We ran DFT (PBEsol) on Sn2GeSi11C2 (space group Cm) and found that its ρ_calc is 3.563 g/cc, its average nearest-neighbour interatomic distance is 2.169 angstrom, its a is 25.84 angstrom, its unit cell dimension b is 3.654 angstrom, its lattice constant c is 6.554 angstrom and its lattice parameter β (conventional cell) is 104.4 degrees. When ordered InAs0.75Sb0.25 (space group P-43m, No. 215) is calculated with r2SCAN meta-GGA, the ρ_calc is 5.544 g/cc, the average nearest-neighbour interatomic distance is 2.682 angstrom, the a is 6.226 angstrom and the average nearest-neighbor distance around As (CN = 4) is 2.668 angstrom. We ran r2SCAN meta-GGA on the hafnium zirconium tin oxide Hf6ZrSnO16 (space group Amm2, No. 38) and found that its ρ_calc is 9.590 g/cc, its average nearest-neighbour interatomic distance is 2.036 angstrom, its a is 7.079 angstrom, its unit cell dimension b is 7.208 angstrom, its lattice constant c is 10.43 angstrom and its average nearest-neighbor distance around Zr (CN = 4) is 2.040 angstrom. When Fe9In2GeC3 (space group P-3m1, No. 164) is calculated with DFT (PBEsol), the ρ_calc is 8.631 g/cc, the average nearest-neighbour interatomic distance is 2.041 angstrom, the a is 5.367 angstrom, the lattice constant c is 6.486 angstrom, the average nearest-neighbor distance around In (CN = 12) is 2.701 angstrom and the average nearest-neighbor distance around Ge (CN = 12) is 2.619 angstrom. When ordered Al1.5Ga0.5AsN (space group Fmm2, No. 42) is calculated with DFT (PBEsol), the ρ_calc is 4.307 g/cc, the average nearest-neighbour interatomic distance is 2.088 angstrom, the a is 6.998 angstrom, the unit cell dimension b is 7.187 angstrom, the lattice constant c is 10.07 angstrom and the average nearest-neighbor distance around Ga (CN = 2) is 2.116 angstrom. When Be3ZnSTeSe2 (space group Cm, No. 8) is calculated with DFT (PBE), the ρ_calc is 4.397 g/cc, the average nearest-neighbour interatomic distance is 2.256 angstrom, the a is 7.594 angstrom, the unit cell dimension b is 7.589 angstrom, the lattice constant c is 5.373 angstrom and the lattice parameter β (conventional cell) is 90.25 degrees. When Mn3Ti2NbP6 (space group P-31m) is calculated with DFT (PBE), the ρ_calc is 5.155 g/cc, the average nearest-neighbour interatomic distance is 2.397 angstrom, the a is 5.856 angstrom, the lattice constant c is 5.849 angstrom, the average nearest-neighbor distance around Ti (CN = 6) is 2.514 angstrom and the average nearest-neighbor distance around Nb (CN = 6) is 2.537 angstrom. We ran DFT (PBEsol) on AlB3N4 (space group Cm) and found that its ρ_calc is 3.418 g/cc, its average nearest-neighbour interatomic distance is 1.597 angstrom, its a is 9.970 angstrom, its unit cell dimension b is 2.681 angstrom, its lattice constant c is 4.713 angstrom and its lattice parameter β (conventional cell) is 117.1 degrees. When the magnesium cadmium copper oxide MgCdCuO3 (space group Cm, No. 8) is calculated with DFT (PBEsol), the ρ_calc is 5.321 g/cc, the average nearest-neighbour interatomic distance is 1.985 angstrom, the a is 17.02 angstrom, the unit cell dimension b is 3.375 angstrom, the lattice constant c is 5.405 angstrom and the lattice parameter β (conventional cell) is 93.28 degrees. When Ti4Ru2C3N3 (space group Pm, No. 6) is calculated with DFT (PBEsol), the ρ_calc is 6.724 g/cc, the average nearest-neighbour interatomic distance is 2.054 angstrom, the a is 5.275 angstrom, the unit cell dimension b is 3.073 angstrom, the lattice constant c is 7.186 angstrom and the lattice parameter β (conventional cell) is 90.38 degrees. When ordered PtS0.25SeTe0.75 (space group Pm, No. 6) is calculated with rev-vdW-DF2, the ρ_calc is 9.733 g/cc, the average nearest-neighbour interatomic distance is 2.582 angstrom, the a is 6.445 angstrom, the unit cell dimension b is 3.782 angstrom, the lattice constant c is 10.61 angstrom and the lattice parameter β (conventional cell) is 94.30 degrees. When ordered NaTa0.5Nb0.5O3 (space group Fm-3m, No. 225) is calculated with DFT (PBEsol), the ρ_calc is 5.620 g/cc, the average nearest-neighbour interatomic distance is 2.135 angstrom, the a is 7.892 angstrom and the average nearest-neighbor distance around Na (CN = 12) is 2.790 angstrom. We ran DFT (PBE) on Ga4P3N (space group P3m1, No. 156) and found that its ρ_calc is 4.319 g/cc, its average nearest-neighbour interatomic distance is 2.226 angstrom, its a is 3.737 angstrom, its lattice constant c is 12.27 angstrom, its average nearest-neighbor distance around N (CN = 4) is 2.159 angstrom and its average nearest-neighbor distance around P (CN = 4) is 2.341 angstrom. We ran DFT (PBEsol) on Al3As2PO12 (space group C2, No. 5) and found that its ρ_calc is 3.067 g/cc, its average nearest-neighbour interatomic distance is 1.666 angstrom, its a is 8.644 angstrom, its unit cell dimension b is 5.063 angstrom, its lattice constant c is 11.23 angstrom and its lattice parameter β (conventional cell) is 90.34 degrees. When ordered Sr0.5Ca1.5ZnN2 (space group Amm2, No. 38) is calculated with DFT (PBEsol), the ρ_calc is 3.969 g/cc, the average nearest-neighbour interatomic distance is 2.056 angstrom, the a is 5.132 angstrom, the unit cell dimension b is 5.141 angstrom, the lattice constant c is 12.52 angstrom and the average nearest-neighbor distance around Ca (CN = 5) is 2.538 angstrom. We ran PBE+D3(BJ) on ordered Sn0.5Ge0.5BiSbTe4 (space group Cm, No. 8) and found that its ρ_calc is 6.997 g/cc, its average nearest-neighbour interatomic distance is 2.996 angstrom, its a is 27.54 angstrom, its unit cell dimension b is 4.321 angstrom, its lattice constant c is 7.505 angstrom and its lattice parameter β (conventional cell) is 95.39 degrees. We ran PBE+D3(BJ) on NbMoW2Te8 (space group Pm) and found that its ρ_calc is 8.895 g/cc, its average nearest-neighbour interatomic distance is 2.748 angstrom, its a is 6.383 angstrom, its unit cell dimension b is 3.498 angstrom, its lattice constant c is 13.22 angstrom and its lattice parameter β (conventional cell) is 94.14 degrees. When HfTaTiRuO8 (space group P-1, No. 2) is calculated with r2SCAN meta-GGA, the ρ_calc is 7.713 g/cc, the average nearest-neighbour interatomic distance is 1.982 angstrom, the a is 4.707 angstrom, the unit cell dimension b is 5.598 angstrom, the lattice constant c is 5.646 angstrom and the average nearest-neighbor distance around Ti (CN = 6) is 1.976 angstrom. We ran DFT (PBEsol) on the Fe-Co-Ir-In compound Fe3CoIr3In (space group Pmmm, No. 47) and found that its ρ_calc is 14.09 g/cc, its average nearest-neighbour interatomic distance is 2.550 angstrom, its a is 3.005 angstrom, its unit cell dimension b is 4.229 angstrom, its lattice constant c is 8.509 angstrom and its average nearest-neighbor distance around Ir (CN = 8) is 2.608 angstrom. We ran DFT (PBEsol) on ordered Hf0.125Zr0.125Ti0.75Si (space group Cmmm, No. 65) and found that its ρ_calc is 5.436 g/cc, its average nearest-neighbour interatomic distance is 2.623 angstrom, its a is 7.307 angstrom, its unit cell dimension b is 8.542 angstrom, its lattice constant c is 7.650 angstrom and its average nearest-neighbor distance around Hf (CN = 12) is 2.795 angstrom. When the Co-Ag-Pd compound Co4AgPd3 (space group R-3m, No. 166) is calculated with DFT (PBEsol), the ρ_calc is 10.63 g/cc, the average nearest-neighbour interatomic distance is 2.623 angstrom, the a is 5.295 angstrom, the lattice constant c is 12.79 angstrom, the average nearest-neighbor distance around Ag (CN = 12) is 2.635 angstrom and the average nearest-neighbor distance around Pd (CN = 12) is 2.635 angstrom. We ran r2SCAN meta-GGA on the cesium thallium tin chloride CsTlSnCl6 (space group F-43m, No. 216) and found that its ρ_calc is 4.125 g/cc, its average nearest-neighbour interatomic distance is 2.712 angstrom, its average nearest-neighbor distance around Tl (CN = 12) is 3.625 angstrom and its average nearest-neighbor distance around Cs (CN = 12) is 3.625 angstrom. When Ge3N2O3 (space group Cmcm, No. 63) is calculated with DFT (PBEsol), the ρ_calc is 5.684 g/cc, the average nearest-neighbour interatomic distance is 1.905 angstrom, the a is 3.705 angstrom, the unit cell dimension b is 9.630 angstrom, the lattice constant c is 9.626 angstrom and the average nearest-neighbor distance around Ge (CN = 6) is 1.968 angstrom. When ordered YGa0.75Al0.25N2 (space group Pm, No. 6) is calculated with DFT (PBE), the ρ_calc is 4.825 g/cc, the average nearest-neighbour interatomic distance is 2.029 angstrom, the a is 6.502 angstrom, the unit cell dimension b is 3.503 angstrom, the lattice constant c is 10.64 angstrom and the lattice parameter β (conventional cell) is 91.42 degrees. We ran DFT (PBEsol) on the titanium gallium oxide Ti3GaO6 (space group R3, No. 146) and found that its ρ_calc is 5.058 g/cc, its average nearest-neighbour interatomic distance is 1.959 angstrom, its a is 5.053 angstrom, its lattice constant c is 13.78 angstrom, its average nearest-neighbor distance around Ga (CN = 6) is 2.011 angstrom and its average nearest-neighbor distance around Ti (CN = 6) is 2.036 angstrom. When TaV2Co6Ni3 (space group R-3m) is calculated with r2SCAN meta-GGA (remark: doubtful), the ρ_calc is 9.979 g/cc, the average nearest-neighbour interatomic distance is 2.460 angstrom, the a is 5.036 angstrom, the lattice constant c is 18.46 angstrom, the average nearest-neighbor distance around V (CN = 12) is 2.521 angstrom and the average nearest-neighbor distance around Ta (CN = 12) is 2.542 angstrom. When Cs2Cd2I5Br (space group I4/mmm) is calculated with r2SCAN meta-GGA, the ρ_calc is 4.841 g/cc, the average nearest-neighbour interatomic distance is 3.165 angstrom, the a is 8.461 angstrom, the lattice constant c is 11.55 angstrom, the average nearest-neighbor distance around Br (CN = 2) is 2.798 angstrom and the average nearest-neighbor distance around I (CN = 2) is 2.989 angstrom. We ran DFT (PBEsol) on Ba4Te3S (space group Pm-3m) and found that its ρ_calc is 5.054 g/cc, its average nearest-neighbour interatomic distance is 3.408 angstrom, its a is 6.817 angstrom, its average nearest-neighbor distance around S (CN = 6) is 3.408 angstrom and its average nearest-neighbor distance around Te (CN = 6) is 3.408 angstrom. When ordered ScAl0.5In0.5O3 (space group R3, No. 146) is calculated with DFT (PBE), the ρ_calc is 4.814 g/cc, the average nearest-neighbour interatomic distance is 1.995 angstrom, the a is 5.260 angstrom, the lattice constant c is 14.15 angstrom, the average nearest-neighbor distance around In (CN = 6) is 2.225 angstrom and the average nearest-neighbor distance around Al (CN = 6) is 1.963 angstrom. When Cd3PbS2Se2 (space group I4/mmm) is calculated with r2SCAN meta-GGA, the ρ_calc is 6.837 g/cc, the average nearest-neighbour interatomic distance is 2.787 angstrom, the a is 5.727 angstrom, the lattice constant c is 11.35 angstrom, the average nearest-neighbor distance around Pb (CN = 6) is 2.903 angstrom and the average nearest-neighbor distance around Cd (CN = 6) is 2.841 angstrom. We ran r2SCAN meta-GGA on MgCd4HgSeS5 (space group Cm, No. 8) and found that its ρ_calc is 4.929 g/cc, its average nearest-neighbour interatomic distance is 2.523 angstrom, its a is 15.38 angstrom, its unit cell dimension b is 4.185 angstrom, its lattice constant c is 9.914 angstrom and its lattice parameter β (conventional cell) is 105.2 degrees. When ordered Al0.75Ga0.25Sb (space group P-43m, No. 215) is calculated with DFT (PBE), the ρ_calc is 4.383 g/cc, the average nearest-neighbour interatomic distance is 2.697 angstrom, the a is 6.228 angstrom, the average nearest-neighbor distance around Ga (CN = 4) is 2.697 angstrom and the average nearest-neighbor distance around Al (CN = 4) is 2.697 angstrom.